DFT results

In2Ba5Sb6 (Pbam) | r²SCAN+rVV10 | lattice contribution to the thermal conductivity at 300 K, maximized over direction (Boltzmann equation, r2SCAN functional) 1.60 W m-1 K-1
K2TeO3 (P-3) | r²SCANh, of the electrons alone, at long wavelengths | birefringence 0.056 | refraction index 1.627
AlB2-type VB2 (P6/mmm) | r²SCAN, for the best-conducting or the mean polarisation (remark: above a zero of ε1 at 0.78 eV that is too damped to count) | lowest plasmon energy for the most conductive or the average polarisation 11.70 eV
(102) InIrSc2 surface (P4/mmm) | DFT (r2SCAN) | work function Φ 3.8 eV